First-principles data

When Ir3Ge (I4/mcm) is calculated with r2SCAN, the volume per atom is 14.3 Å³ per atom.
We ran r2SCAN+rVV10 on MgScTiCSn (Pmmm) and found that its volume per atom is 16.7 Å³ per atom.